Computed values

Ti(CH₃)(a) → Ti(a) + CH₃(a) on the TiN(100) surface terminated by both N and Ti by RPBE//rev-vdW-DF2 => forward activation barrier from the adsorbed reactant 1.09 eV
amorphous indium gallium zinc oxide with an atomic ratio of In:Ga:Zn = 1:1:4, In atom (bonded to 5 O at 2.06 to 2.15 Å), defect-free, quenched sample 4 by DFT (r2SCAN) (remark: such values missed their lab check, which had only other elements; a learned potential made the glass) => C_Q(¹¹⁵In) 201 MHz, asymmetry parameter η of the electric field gradient tensor 0.53
hydroxylated α-Al2O3(0001), with 15.3 bridging OH per nm², surface O atom (bonded to 2 Al, and to Al of the adsorbate; accepting an H bond from O; 0.1 Å above the adsorbate-free surface's top heavy atom) beside the adsorbed product of the step O-AlEt2* + H2O → O-AlEt(OH)* + C2H6 (earlier: AlEt3 monomer binds at O-H and loses Et as C2H6), coverage 0.73 per nm² by HSE06 ΔSCF on r2SCAN+rVV10 geometries (remark: its lab check passed, but had no case like this; the product may have lower forms) => O 1s XPS binding energy referred to the vacuum level of the surface before adsorption and calibrated to a single measured peak 534.07 eV, XPS chemical shift of O 1s from the substrate component -0.09 eV
capture of a free electron by vapor-phase TiCl₄(AsH₃) with dissociation to TiCl₄⁻ + AsH₃ by r2SCAN-D4//ωB97X-D3(BJ) (remark: not checked against measurements) => thermodynamic threshold (T = 0 K) -2.42 eV
the reaction BH2N(CH3)2* → BHN(CH3)2* + H* on W(110) by harmonic transition-state theory on optB88-vdW//rev-vdW-DF2 (remark: the same calculation in rev-vdW-DF2 missed its lab check on barriers) => log10 k_fwd (s⁻¹) at 200 °C 9.8, log10 k_fwd (s⁻¹) at 300 °C 10.5, log10 k_fwd (s⁻¹) at 400 °C 11.1, log₁₀(k_−1/s⁻¹), reverse step, per site with θ = 1 for each reacting adsorbate, T = 300 °C 9.2, common logarithm of the reaction probability per molecule striking the surface from the gas at 300 °C 0.0
the gas-phase dissociative ionization e⁻ + GaH3(C2H4) → GaH3⁺ (as loosely held pieces) + C2H4 + 2 e⁻ by r2SCAN-D4//ωB97X-D3(BJ) (remark: not checked against measurements) => thermodynamic threshold (T = 0 K) 10.57 eV
rutile modification of TiO₂, (111) film at +2% biaxial strain, space group C2, the ideal rutile cell's axes a ≤ b, single domain at 0 K and fixed strain by DFT-PBEsol (remark: the same calculation in r2SCAN+rVV10 missed its lab check; functionals give different space groups; seems to include a switch that may be irreversible; undoped rutile TiO2 comes out much too soft) => ΔD/(ε_0 ΔE) normal to the film between E = ±1 MV/cm 341, induced out-of-plane polarisation at a field of 1 MV/cm 30.12 μC/cm2, out-of-plane energy storage density at 1 MV/cm 14.04 J/cm³
amorphous InGaZnO4 of low density (5.53 g/cm³), Ga atom (bonded to 4 O at 1.81 to 1.89 Å), defect-free, quenched sample 8 by r2SCAN with semicore states (remark: such values missed their lab check; a learned potential made the glass) => nuclear quadrupole coupling constant C_Q of ⁷¹Ga -18.6 MHz
an isolated pair of neutral Nb and Ta atoms, lowest electronic state found, head-on collision, by centre-of-mass energy by scalar-relativistic Hartree-Fock (remark: not checked against measurements) => turning-point distance for a collision energy of 300 eV 0.937 Å, turning-point distance for a collision energy of 1000 eV 0.703 Å, turning-point distance for a collision energy of 3000 eV 0.519 Å
rutile cell of 16 TiO₂ formula units with substitution of 1 Al for Ti and 1 F for O, lowest arrangement found, stress-free, space group Cm, the ideal rutile cell's axes a ≤ b, single domain at 0 K and fixed strain by DFT-PBEsol (remark: the same calculation in r2SCAN+rVV10 missed its lab check; seems to include a switch that may be irreversible; the cell is polar, so this may be a frozen ferroelectric's response; undoped rutile TiO2 comes out much too soft) => c-axis relative permittivity between −1 and +1 MV/cm 282, induced polarization P_ind at E = 1 MV/cm (along c, stiffer polarity) 18.99 μC/cm2, stored energy density U for a 1 MV/cm field in the less polarizable sense of the c axis 7.73 J/cm³, dielectric polarization induced by a c-axis bias of 1 MV/cm of the softer polarity 30.78 μC/cm2, stored energy density at 1 MV/cm along c (softer field polarity) 9.22 J/cm³
gas-phase ion-pair formation e⁻ + SbEt → Sb⁻ + C2H5⁺ + e⁻ by r2SCAN-D4//ωB97X-D3(BJ) (remark: not checked against measurements) => thermodynamic threshold (T = 0 K) 9.01 eV
aqueous oxidation of the Si-B bond of SiH2(OH)-BH3⁻ (a cluster model of boron-doped silicon) by peracetic acid, 3 further explicit waters, etchant at 1 mol/L, one-step oxidation by LC-ωPBE-D3(BJ)/SMD//B3LYP-D4 (remark: this method missed its lab check) => ΔG‡ at 25 °C (maximum rise in G from the reactants or any prior minimum) 130.2 kJ mol⁻¹, log10 of the per-bond transition state theory rate in s⁻¹ at 25 °C in 1 M etchant -10.0
reaction Rh(C2H4)2(acac)* + O* → Rh(C2H4)2* + CH3C(O)2CHC(CH3)O* on Rh(211), acac: acetylacetonate by harmonic transition-state theory on r2SCAN+rVV10//rev-vdW-DF2 (remark: the same calculation in rev-vdW-DF2 missed its lab check on barriers; only an estimate, as no saddle converged; the slab's lower magnetic state isn't used) => 200 °C forward rate constant per site at unit coverages, log10(k/s⁻¹) 9.7, 300 °C forward rate constant per site at unit coverages, log10(k/s⁻¹) 10.4, 400 °C forward rate constant per site at unit coverages, log10(k/s⁻¹) 10.9
Ge(001)-(2×1):H surface, apart from the reacting sites, reaction Ge2H6(g) → GeH3* + GeH3* (dissociative adsorption; GeH3 goes to the Sn atom and GeH3 to the Ge atom) at the two atoms of one dimer (bare Ge and bare Sn), 2.56 nm² cell by r2SCAN+rVV10 => R(Ge-Sn) in the transition-state geometry, new bond 2.98 Å, d(Ge–Ge) at the TS (bond formed) 2.98 Å, TS bond length of the Ge–Ge bond that is cleaved 2.66 Å, lower bound on the imaginary frequency of the transition state 126 1/cm
gas-phase dissociative ionization e⁻ + Rh(iPr-amd)(CO)2 → Rh(iPr-amd)(CO)⁺ + CO + 2 e⁻, iPr-amd: N,N'-diisopropylacetamidinato by r2SCAN-D4//ωB97X-D3(BJ) (remark: not checked against measurements) => thermodynamic threshold (T = 0 K) 9.09 eV
ZrIrSn (P-62m), r2SCAN structure by DFT-PBEsol => product of bulk resistivity and electron mean free path for current along a, with constant mean free path 359 ×10⁻¹⁶ Ω m², ρ₀λ product along c (constant mean free path approximation) 14.3 ×10⁻¹⁶ Ω m², product of bulk resistivity and electron mean free path ρ_0λ (constant λ, conductivity averaged over directions) 39.8 ×10⁻¹⁶ Ω m²